rhodium niobium oxide (RhNbO$_4$) [I4$_1$md, #109] by DFT (r2SCAN) → ω$_{max}$ 815 cm-1, maximum longitudinal phonon frequency at the Gamma point 814 cm-1, mean vibrational frequency 392 cm-1, θ$_D$ (from mean phonon frequency) 752 K, largest phonon band gap 39 cm-1, E$_{ZPE}$ 72.9 meV per atom
Cu$_3$VTe$_3$Se [R3m, #160] by DFT (r2SCAN) → ω$_{max}$ 337 cm-1, maximum longitudinal phonon frequency at the Gamma point 331 cm-1, mean vibrational frequency 153 cm-1, θ$_D$ (from mean phonon frequency) 293 K, largest phonon band gap 96 cm-1, E$_{ZPE}$ 28.4 meV per atom
Ag$_2$SnSeS$_2$ [Cmc2$_1$, #36] by r²SCAN+rVV10 → ω$_{max}$ 381 cm-1, maximum longitudinal phonon frequency at the Gamma point 381 cm-1, mean vibrational frequency 149 cm-1, θ$_D$ (from mean phonon frequency) 287 K, largest phonon band gap 91 cm-1, E$_{ZPE}$ 27.8 meV per atom
Cs$_2$PuO$_2$Cl$_4$ (cesium plutonyl chloride) [C2/m, #12] by r²SCAN+rVV10 → ω$_{max}$ 957 cm-1, maximum longitudinal phonon frequency at the Gamma point 957 cm-1, mean vibrational frequency 185 cm-1, θ$_D$ (from mean phonon frequency) 355 K, largest phonon band gap 518 cm-1, E$_{ZPE}$ 34.4 meV per atom